Calculated properties

1. BaHf2O5 (No. 12), (0 0 1)-oriented surface, top layer a half layer of Ba, then O: r²SCAN outward relaxation of surface Ba atoms relative to the slab center -0.27 angstrom
2. Ba4Sn3O10 (No. 64), (0 1 0)-oriented surface, top layer O, then Ba and Sn: r²SCAN outward relaxation of surface O atoms relative to the slab center -0.04 angstrom
3. ordered Hg0.25Cd0.75Te (No. 121), (0 0 1)-oriented surface, top layer a half layer of Cd, then 2 Te: r²SCAN+rVV10 outward relaxation of surface Cd atoms relative to the slab center -1.50 angstrom
4. ZnSn2O5 (No. 63), (0 0 1)-oriented surface, top layer a half layer of ZnO, then O: r²SCAN outward relaxation of surface O atoms relative to the slab center -0.07 angstrom, outward relaxation of surface Zn atoms relative to the slab center -0.57 angstrom
5. BaFeN2 (No. 64), (0 1 0)-oriented surface, top layer Ba, then 2 N: r²SCAN (remark: The ionisation energy lies outside the usual range, so it may be wrong) outward relaxation of surface Ba atoms relative to the slab center -0.10 angstrom
6. Cu3MnS4 (No. 121), (0 0 1)-oriented surface, top layer a half layer of Cu, then 2 S: r²SCAN outward relaxation of surface Cu atoms relative to the slab center -1.99 angstrom
7. SrMgSbF (No. 129), (1 0 1)-oriented surface, top layer Sr, then MgF: r²SCAN outward relaxation of surface Sr atoms relative to the slab center -0.45 angstrom
8. LiGe2N3 (No. 36), (1 1 0)-oriented surface, top layer LiGeN, then N: r²SCAN outward relaxation of surface Ge atoms relative to the slab center -0.31 angstrom, outward relaxation of surface N atoms relative to the slab center -0.02 angstrom, outward relaxation of surface Li atoms relative to the slab center 0.01 angstrom
9. TlTmTe2 (No. 166), (10-14)-oriented surface, top layer Te, then TlTm: r²SCAN+rVV10 outward relaxation of surface Te atoms relative to the slab center 0.04 angstrom
10. TlMoO2(PO4) (No. 70), (1 1 1)-oriented surface, top layer O, then O and TlO: r²SCAN outward relaxation of surface O atoms relative to the slab center 0.06 angstrom
11. LiPd2Tl (I4/mmm), (101) surface, ending in half a plane of Li over Pd: r²SCAN outward relaxation of surface Li atoms relative to the slab center -0.12 angstrom
12. Ruddlesden-Popper Ba3Zr2S7 (No. 139), (0 0 1)-oriented surface, top layer S, then Ba: r²SCAN+rVV10 outward relaxation of surface S atoms relative to the slab center 0.01 angstrom
13. double perovskite Ba2YBiO6 (No. 225), (1 1 1)-oriented surface, top layer a half layer of Bi, then BaO3: r²SCAN outward relaxation of surface Bi atoms relative to the slab center -0.05 angstrom
14. rock-salt MnSe, (3 1 1)-oriented surface, top layer a half layer of Se, then Mn: r²SCAN outward relaxation of surface Se atoms relative to the slab center 0.22 angstrom
15. C10H8Cl2N2OPb (No. 5), (1 0 1)-oriented surface, top layer H, then H and HCl: r²SCAN+rVV10 outward relaxation of surface H atoms relative to the slab center 0.03 angstrom
16. Ba3Cu2Ag4 (No. 12), (1 0 0)-oriented surface, top layer a half layer of Ba, then Ag: r²SCAN outward relaxation of surface Ba atoms relative to the slab center -0.07 angstrom